Simulation summary

Q: What does r²SCAN give for the Au_{i} defect in monoclinic hafnium dioxide (space group P2_1/c) (net spin moment: 1 μB for charge +2, 0 μB for charge +1) (remark: one charge is never the lowest (negative U); one vibration describes it poorly; such values missed their lab check)?
A: The Huang–Rhys factor on the q = +2 potential energy surface, starting from the q = +1 structure is 110, the effective vibrational quantum ħΩ at charge +2 along the generalized coordinate Q between charge states +2 and +1 is 12 meV, the Huang–Rhys factor on the q = +1 potential energy surface, starting from the q = +2 structure is 120, the effective vibrational quantum ħΩ at charge +1 along the generalized coordinate Q between charge states +2 and +1 is 12 meV and the emission bandwidth at 0 K for electron capture by a center of charge +2 is 0.38 eV.

Task: estimate the HSE result for the V_{Si}-V_{O} associate in low quartz (silicon(IV) oxide) (total spin moment of 0 μB in the +2 charge state and 1 μB in the +1 charge state, with a metastable structure in the +2 charge state) (remark: a lower electronic state was found; it has rearranged away from the named sites; one charge is never the lowest (negative U); an unsure charge correction; one vibration describes it poorly; from an extrapolated curve; such values missed their lab check).
Answer: Huang–Rhys factor on the q = +2 potential energy surface, starting from the q = +1 structure 83

Task: estimate the r²SCAN result for interstitial Co in α-Al2O3 (space group R-3c) (net spin 0 μB at charge -1 and 1 μB at charge -2) (remark: a lower electronic state was found; one vibration describes it poorly; one charge would lose its carrier to a band; from an extrapolated curve; such values missed their lab check).
Answer: Huang–Rhys factor on the q = -2 potential energy surface, starting from the q = -1 structure 52

Q: What does DD-r2SCAN give for the Si_{N} defect in wurtzite aluminium nitride (space group P6_3mc) (net spin moment: 2 μB for charge +3, 3 μB for charge +2) (remark: one charge is never the lowest (negative U); the spin is unsure; one vibration describes it poorly; such values missed their lab check)?
A: The Huang–Rhys factor on the q = +3 potential energy surface, starting from the q = +2 structure is 28, the effective vibrational quantum ħΩ at charge +3 along the generalized coordinate Q between charge states +3 and +2 is 55 meV, the Huang–Rhys factor on the q = +2 potential energy surface, starting from the q = +3 structure is 41, the effective vibrational quantum ħΩ at charge +2 along the generalized coordinate Q between charge states +3 and +2 is 55 meV and the emission bandwidth at 0 K for electron capture by a center of charge +3 is 0.44 eV.

Task: estimate the HSE result for the V_{Ge}-Sb_{Si} associate in zinc-blende SiGe (ordered-alloy cell, N↑ − N↓ equivalent to 1 μB with defect charge 0 and 0 μB with defect charge -1) (remark: the same atoms are lower as another defect; may be a broken-symmetry spin state; it has rearranged away from the named sites; a lower electronic state was found; one vibration describes it poorly; such values missed their lab check).
Answer: Huang–Rhys factor on the q = 0 potential energy surface, starting from the q = -1 structure 40, effective vibrational quantum ħΩ at charge 0 along the generalized coordinate Q between charge states 0 and -1 9 meV, Huang–Rhys factor on the q = -1 potential energy surface, starting from the q = 0 structure 9.4, effective vibrational quantum ħΩ at charge -1 along the generalized coordinate Q between charge states 0 and -1 13 meV and emission FWHM at 0 K for hole capture in charge state -1 0.04 eV

Q: What does HISS give for the H_{i}-Sn_{Ga} associate in indium gallium zinc oxide (space group P2/m) (cation-ordered structure, total magnetic moment 1 μB for q = +1 and 0 μB for q = 0, metastable configuration at q = +1) (remark: one charge is never the lowest (negative U); the pair isn't bound at some charges; one vibration describes it poorly; such values missed their lab check)?
A: The Huang–Rhys factor on the q = +1 potential energy surface, starting from the q = 0 structure is 48, the effective vibrational quantum ħΩ at charge +1 along the generalized coordinate Q between charge states +1 and 0 is 26 meV, the Huang–Rhys factor on the q = 0 potential energy surface, starting from the q = +1 structure is 56 and the effective vibrational quantum ħΩ at charge 0 along the generalized coordinate Q between charge states +1 and 0 is 33 meV.

Task: estimate the HSE result for the Pt_{i} defect in β-trisilicon tetranitride (net spin moment: 1 μB for charge +1, 0 μB for charge 0) (remark: one vibration describes it poorly; such values missed their lab check).
Answer: Huang–Rhys factor on the q = +1 potential energy surface, starting from the q = 0 structure 86, effective vibrational quantum ħΩ at charge +1 along the generalized coordinate Q between charge states +1 and 0 10 meV, Huang–Rhys factor on the q = 0 potential energy surface, starting from the q = +1 structure 92, effective vibrational quantum ħΩ at charge 0 along the generalized coordinate Q between charge states +1 and 0 13 meV and emission bandwidth at 0 K for electron capture by a center of charge +1 0.41 eV

Task: estimate the HISS result for interstitial F in wurtzite GaN (space group P63mc) (net spin 0 μB at charge +1 and 1 μB at charge 0) (remark: a lower electronic state was found; one charge is never the lowest (negative U); one vibration describes it poorly; from an extrapolated curve; such values missed their lab check).
Answer: Huang–Rhys factor on the q = 0 potential energy surface, starting from the q = +1 structure 120

Q: What does r²SCAN give for the H_{i}-P_{Si} associate in 4H-carborundum (at the h site of Si, total magnetic moment 0 μ_B for q = +2 and 1 μ_B for q = +1, metastable configuration for q = +2) (remark: one charge is never the lowest (negative U); the pair isn't bound at some charges; one vibration describes it poorly; from an extrapolated curve; such values missed their lab check)?
A: The Huang–Rhys factor on the q = +1 potential energy surface, starting from the q = +2 structure is 14.

Q: What does DD-r2SCAN give for interstitial As in diamond cubic Si (space group Fd-3m) (net spin 0 μB at charge +1 and 1 μB at charge 0) (remark: one vibration describes it poorly; such values missed their lab check)?
A: The Huang–Rhys factor on the q = +1 potential energy surface, starting from the q = 0 structure is 20, the effective vibrational quantum ħΩ at charge +1 along the generalized coordinate Q between charge states +1 and 0 is 13 meV, the Huang–Rhys factor on the q = 0 potential energy surface, starting from the q = +1 structure is 25, the effective vibrational quantum ħΩ at charge 0 along the generalized coordinate Q between charge states +1 and 0 is 14 meV and the emission bandwidth at 0 K for electron capture by a center of charge +1 is 0.07 eV.